Computed values

compound  system  method  ECN(Sr)  mean bond distance of Sr to its bonded neighbours [angstrom]  ECN(Zr)  mean bond distance of Zr to its bonded neighbours [angstrom]  ECN(O)  mean bond distance of O to its bonded neighbours [angstrom]
antipolar orthorhombic (Pbca) ZrO2 with Sr on 3.12% of the cation sites and compensating vacancies on 1.56% of the O sites  clamped to the polar phase's (001) plane at -3% biaxial strain, in its own lowest orientation, one quasi-random Zr31SrO63 cell  r²SCAN+rVV10  6.2  2.448  6.7  2.139  3.4  2.138